[DFT (PBEsol)] Ti3CoPd2Ge3 [Amm2]: mean separation ⟨d⟩ between cobalt and its 4 closest neighbors = 2.345 angstrom
[DFT (PBE)] Co5NiP3 [Amm2]: mean separation ⟨d⟩ between cobalt and its 4 closest neighbors = 2.318 angstrom